At the RPBE + dilute-defect thermodynamics level, Mo vacancy in Mo3Si (space group Pm-3n) (remark: not checked against measurements) shows an effective energy of formation of the defect at low temperature, stoichiometric crystal of 1.92 eV.
According to RPBE + dilute-defect thermodynamics, a Si vacancy defect in NiSi2 (space group No. 225) (remark: not checked against measurements; the real crystal may never be dilute in its defects) has an effective energy of formation of the defect at low temperature, stoichiometric crystal of 0.69 eV.
At the r2SCAN + dilute-defect thermodynamics level, Cu on the Al site in CuAl (space group No. 12) (Al(4i) site with dNN = 2.50 Å (to Cu), cell angle β = 125°) (remark: not checked against measurements) shows an effective energy of formation of the defect at low temperature, stoichiometric crystal of 1.00 eV.
According to RPBE + dilute-defect thermodynamics, Al on Sc's site in Al3Sc (space group Pm-3m) (remark: not checked against measurements) has an effective energy of formation of the defect at low temperature, stoichiometric crystal of 1.53 eV.
At the RPBE + dilute-defect thermodynamics level, Re on the Al site in Al6Re (space group No. 63) (Al on Wyckoff site 8f) (remark: not checked against measurements) shows an effective energy of formation of the defect at low temperature, stoichiometric crystal of 1.79 eV.
At the RPBE + dilute-defect thermodynamics level, a Ti vacancy defect in TiSi (space group No. 62) (remark: not checked against measurements) shows an effective energy of formation of the defect at low temperature, stoichiometric crystal of 2.06 eV.
At the r2SCAN + dilute-defect thermodynamics level, Hf on the Si site in HfSi (space group No. 62) (remark: not checked against measurements) shows an effective energy of formation of the defect at low temperature, stoichiometric crystal of 5.23 eV.
At the r2SCAN + dilute-defect thermodynamics level, Si on Ni's site in Ni2Si (space group Pnma) (the 4c Ni site whose nearest neighbor is Si at 2.32 Å) (remark: not checked against measurements) shows an effective energy of formation of the defect at low temperature, stoichiometric crystal of 2.46 eV.
According to PBEsol + dilute-defect thermodynamics, a Si vacancy defect in CaSi2 (space group No. 166) (Si (6c), 1NN: Si, 2.43 Å) (remark: not checked against measurements) has an effective energy of formation of the defect at low temperature, stoichiometric crystal of 2.78 eV.
According to PBEsol + dilute-defect thermodynamics, a Pt self-interstitial in PtAl (space group No. 198) (remark: not checked against measurements) has an effective energy of formation of the defect at low temperature, stoichiometric crystal of 4.30 eV.
At the r2SCAN + dilute-defect thermodynamics level, a Lu vacancy defect in Al3Lu (space group No. 221) (remark: not checked against measurements) shows an effective energy of formation of the defect at low temperature, stoichiometric crystal of 1.29 eV.
According to PBEsol + dilute-defect thermodynamics, Pt on Si's site in PtSi (space group Pnma) (remark: not checked against measurements; the crystal distorts easily, so it may depend on the cell) has an effective energy of formation of the defect at low temperature, stoichiometric crystal of 1.48 eV.
According to PBEsol + dilute-defect thermodynamics, interstitial Si in W5Si3 (space group I4/mcm) (remark: not checked against measurements) has an effective energy of formation of the defect at low temperature, stoichiometric crystal of 5.27 eV.
At the RPBE + dilute-defect thermodynamics level, Zr on Al's site in Al3Zr (space group I4/mmm) (the 4c Al site, D023 structure) (remark: not checked against measurements) shows an effective energy of formation of the defect at low temperature, stoichiometric crystal of 2.51 eV.
According to r2SCAN + dilute-defect thermodynamics, Mo on the Al site in Al8Mo3 (space group No. 12) (Al(4i), nearest neighbor Al at 2.65 Å, β = 101°) (remark: not checked against measurements) has an effective energy of formation of the defect at low temperature, stoichiometric crystal of 2.92 eV.
According to r2SCAN + dilute-defect thermodynamics, an Al vacancy defect in Al2La (space group No. 227) (remark: not checked against measurements) has an effective energy of formation of the defect at low temperature, stoichiometric crystal of 1.39 eV.
At the RPBE + dilute-defect thermodynamics level, a Si vacancy defect in Pd2Si (space group No. 189) (silicon site at Wyckoff position 2c) (remark: not checked against measurements; the crystal distorts easily, so it may depend on the cell; a host atom left its site as it relaxed; may depend on the cell's size) shows an effective energy of formation of the defect at low temperature, stoichiometric crystal of 1.14 eV.
According to r2SCAN + dilute-defect thermodynamics, Os on the Al site in Os2Al3 (space group No. 139) (Al 4e site) (remark: not checked against measurements; it's magnetic in only some functionals) has an effective energy of formation of the defect at low temperature, stoichiometric crystal of 2.04 eV.
At the RPBE + dilute-defect thermodynamics level, a Ta vacancy defect in Al3Ta (space group No. 139) (D0_22 structure) (remark: not checked against measurements) shows an effective energy of formation of the defect at low temperature, stoichiometric crystal of 1.15 eV.
According to RPBE + dilute-defect thermodynamics, Mo vacancy in Mo5Si3 (space group I4/mcm) (the 4b Mo site) (remark: not checked against measurements) has an effective energy of formation of the defect at low temperature, stoichiometric crystal of 1.02 eV.
According to PBEsol + dilute-defect thermodynamics, an Al vacancy defect in Al5W (space group No. 182) (Al(2d) site) (remark: not checked against measurements) has an effective energy of formation of the defect at low temperature, stoichiometric crystal of 1.91 eV.
According to RPBE + dilute-defect thermodynamics, an Al vacancy defect in ScAl (space group No. 221) (remark: not checked against measurements) has an effective energy of formation of the defect at low temperature, stoichiometric crystal of 0.74 eV.
According to r2SCAN + dilute-defect thermodynamics, Ti on the Al site in Al2Ti (space group No. 65) (the 4j Al site, with the a axis shorter than b) (remark: not checked against measurements) has an effective energy of formation of the defect at low temperature, stoichiometric crystal of 1.44 eV.
According to RPBE + dilute-defect thermodynamics, Al vacancy in Cu2Al3 (space group P-3m1) (the 1a Al site) (remark: not checked against measurements; defects are too plentiful for the dilute model) has an effective energy of formation of the defect at low temperature, stoichiometric crystal of 0.40 eV.